Q: What does r²SCAN+rVV10 give for a T-phase (P4mm) PbZr₀.₅Ti₀.₅O₃ (001) layer between two grounded Rh (001) contacts (16 cation planes thick, ending in (Zr,Ti)O2 below and PbO above, ordered alloy, fcc Rh strained to fit the film, single domain, polarized toward the top interface, at the interface that the polarization points toward) (remark: not checked against measurements; the electrode is strained by up to 6.0%)?
A: The areal density of contacts from the film's O to the electrode's Rh is 3.1 per nm², the shortest length of contacts from the film's O to the electrode's Rh is 2.00 Å, the mean length of contacts from the film's O to the electrode's Rh is 2.00 Å, the areal density of contacts from the film's Pb to the electrode's Rh is 25.2 per nm², the shortest length of contacts from the film's Pb to the electrode's Rh is 2.76 Å and the mean length of contacts from the film's Pb to the electrode's Rh is 3.04 Å.